compound  space group  case  theory  remark  result
K4GaBr5  I4  neutral Br-site vacancy (5-fold site), 30-atom cell, from the pure elements  PBEsol  -  defect formation enthalpy ΔHf 3.63 eV
CaZnP  C2/m  (110) surface, 3.7 Å film  PBEsol+U  doubtful: it includes the strain energy of another functional's geometry  specific surface energy 0.98 J/m^2
Fe4ZnGa  C2/m  (010) surface, 6.0 Å film  r2SCAN  -  average nearest-neighbor distance 2.473 Å; extent of the slab's atomic coordinates along the surface normal 4.175 Å; min. internuclear distance 2.447 Å
CaAgCuSi2  I-4m2  (100) surface, 6.2 Å film  HSE06  doubtful: it includes the strain energy of another functional's geometry  specific surface energy 1.16 J/m^2